Crystal & Symmetry & Case & Functional & Remark & Result \\
\hline
monoclinic hafnia & #14 & pair made of Si incorporated on the Hf sublattice and N incorporated on the O sublattice, charge -1, on the O site with 4 Hf at 2.14 to 2.25 Å & r²SCAN & - & atoms-in-molecules (AIM) charge of one oxygen atom 1.9 Å from the defect's center -1.45 e; atoms-in-molecules (AIM) charge of one oxygen atom 2.1 Å from the defect's center -1.49 e; atoms-in-molecules (AIM) charge of one oxygen atom 2.5 Å from the defect's center -1.48 e; atoms-in-molecules (AIM) charge of one hafnium atom 2.5 Å from the defect's center 2.61 e; atoms-in-molecules (AIM) charge of one oxygen atom 2.6 Å from the defect's center -1.29 e; atoms-in-molecules (AIM) charge of one oxygen atom 2.7 Å from the defect's center -1.29 e \\
InGaZnO4 in the amorphous phase & - & O atom (neighbours Ga at 1.93 Å (which has 4 O), In at 2.16 Å (5 O), In at 2.17 Å (6 O), In at 2.34 Å (6 O); 2.5 Å from the defect) at an O vacancy (charge 0; the missing O was bonded to 3 In and 1 Ga; nearest metals In at 1.8 Å, In at 2.0 Å, In at 2.2 Å, Ga at 2.4 Å and Ga at 3.3 Å), 1 eV broadening, energy scale calibrated to ZnO's measured peak & LAK with a full core hole on r2SCAN geometries & not checked against measurements; a learned potential made the glass & O K-edge σ_abs at peak 1 of 3 1.06 Mb; σ_abs at O K-edge peak 2 of 3 0.71 Mb; O K-edge absorption cross section at the 3rd of 3 peaks 0.67 Mb \\
amorphous SiO2 surface with an OH density of 4.1 nm⁻² & - & tetrakis(dimethylamido)hafnium adsorbed on a full inhibitor layer of trimethoxy(phenyl)silane (bound by SiPh(OMe)3 + H* → SiC8H11O2* + CH4O; 2.1 per nm²), 1.45 nm² cell, gas at 10 Pa & transition-state theory on ωB97M-V//r2SCAN+rVV10 & not checked against measurements; one patch of a glass that a learned potential made; the slab has a lower form; with estimated vibrations & common logarithm of the fraction of sites occupied by the intact molecule at equilibrium at 250 °C, disregarding reactions -7.1 \\
pristine Ru(0001) & - & reaction HfCl4 → HfCl3* + Cl* at a full inhibitor layer of 3-hexyne (bound by hexyne → C6H9* + ½ H2; 3.2 per nm²), less one molecule per cell,, 1.57 nm² cell & optB88-vdW//r2SCAN+rVV10 & not checked against measurements & energy of the adsorbed products relative to the separated reactants -0.98 eV \\